Simulation summary

monolayer puckered SnSe (free-standing) containing Si_Sn; dielectric-dependent range-separated hybrid r2SCAN (remark: one charge is never the lowest in HSE06 (negative U); such values missed their lab check); donor level (+1/0) above E_v: 0.46 eV; donor ionization energy (+1/0): 1.73 eV; ε(+1/0) − E_vac: -4.62 eV
wet-chemical oxidation of the Ge–Ge bond in the germanium model Ge(OH)₂F-GeH₃ with aqueous H₂O₂ as the oxidant, 3 further explicit waters, etchant at 1 mol/L, multistep oxidation; ωB97M-V/SMD//B3LYP-D4 (remark: this method missed its lab check; in ωB97M-V/SMD it lies below a neighboring minimum, so is no barrier from that side); Gibbs energy of activation for TS1 measured from the separated reactants (Ge-O formation and H transfer, 25 °C): 48.6 kJ mol⁻¹
niobium at the coincidence-lattice interface of rhodium (111) with the aluminum-terminated (0001) face of α-phase Al₂O₃, one solute atom per 0.75 nm², matched at 3:1 surface cells, rotated by 30°, Al2O3 strained by -2.2% and -2.2%; DFT-r2SCAN (remark: not checked against measurements; an idealized interface, with no sites tried inside the Al2O3; the cell's two interfaces act on each other across the thin layer; a lower structure may exist; the host has moments that may be an artifact); segregation energy at the preferred site with respect to the substitutional position in bulk Rh (negative = exothermic): -0.33 eV
SiH₂Cl₂ adsorbed on the Si-terminated NiSi₂(111) surface pre-covered by 15.6 Ni nm⁻², 1.15 nm² cell; rev-vdW-DF2 (remark: this method missed its lab check on clean surfaces; an adsorbed state may be short-lived; it may split as it lands); binding energy to the surface (negative if bound): -1.84 eV